atomic H adsorbed on Ru(0001) precovered with 1.3 cod per nm², 1.59 nm² cell, cod: 1,5-cyclooctadiene by rev-vdW-DF2 -> shortest H–Ru bond length between adsorbate and surface 1.90 angstrom